Ag2 Br2 Cl3 Cs3 (I4/mmm) by PET-OMAD-S (machine-learned potential) (remark: doubtful: the cell is unstable against strain in DFT) → second-order elastic constant C11 16.26 GPa, second-order elastic constant C12 26.57 GPa, second-order elastic constant C13 12.66 GPa, second-order elastic constant C33 37.82 GPa, second-order elastic constant C44 3.62 GPa
Ge1 O10 Si4 (F222), neutral Si-site vacancy (V_Si), 30-atom cell, from the pure elements by LDA (remark: doubtful: it includes the strain energy of another functional's geometry) → E_form 13.43 eV